Simulation summary

Tl2GeS [I-42d] by PBEsol -> E_form 0.07 eV atom⁻¹
ordered In0.5Al0.5P0.5Sb0.5 [Cm, monoclinic] by r2SCAN -> E_form -0.35 eV atom⁻¹